Computed values

Within GGA-PBE, IrCoSi₂ [Pmc2₁, orthorhombic] is found to have a density of states N(E) averaged over approximately E_F ± 0.4 eV of 0.423 states/eV per atom.

Within r²SCAN, InAl₂As₂Bi [P3m1, trigonal] is found to have a cell volume per atom of 27.5 Å³/atom.

MgZnSn2Se4 [Pm] (1 + 1 superlattice) was studied in SevenNet-l3i5 (machine-learned potential), where its bulk modulus B_0 equals 22 GPa.

A 2D sheet of InGaSeTe (two layers, turned 180°, Te over In) was studied in r²SCAN+D3(BJ) (remark: doubtful), where its electron affinity χ equals 4.45 eV.

Within WC, Cu2AgIn [P4/mmm] is found to have a density of states N(E) averaged over approximately E_F ± 0.4 eV of 0.267 states/eV per atom, a modulus of rigidity (Hill average) of 34.85 GPa, an isotropic Young's modulus in the Voigt–Reuss–Hill (VRH) scheme of 95.54 GPa and an ω_max(Γ) of the simulation cell of 206.5 cm-1.

Within PBE+D2, a 2D sheet of molybdenum diselenide (two layers, turned 180°, Se over Se) is found to have a bilayer binding energy of 0.227 J m⁻².

TiSnO4 [Pmma] (2 + 2 superlattice) was studied in GGA-PBEsol, where its one-third of the trace of the high-frequency dielectric tensor equals 5.260 and its direction-averaged n(0) equals 2.293.

Within GGA-PBEsol, NaMgSb [P4/nmm, tetragonal] is found to have a hole effective mass (harmonic mean over directions) of 0.390 m0.

Within DFT-LDA, A15 Mo₃Ge is found to have a cell volume per atom of 14.6 Å³/atom.

ZrTiSi₂ [Pmn2₁, orthorhombic] was studied in vdW-DF-cx, where its density of states N(E) averaged over approximately E_F ± 0.4 eV equals 0.371 states/eV per atom.

Within rSCAN, a sheet of Bi2Te2Se (two layers, parallel, Te over Se) is found to have an ionization potential (IP) of 5.26 eV.

Within PET-OMat-S+D3(BJ) (machine-learned potential), a sheet of CdCl2 (two layers, parallel, Cl over a deeper Cl) is found to have a bilayer binding energy of 0.182 J m⁻².